DFT results

LaRbSe₂ (space group R3̄m) | r2SCAN+rVV10 | mass density 4.70 g/cm³ | energy relative to competing phases -143 meV per atom | energy of cohesion 4.69 eV atom⁻¹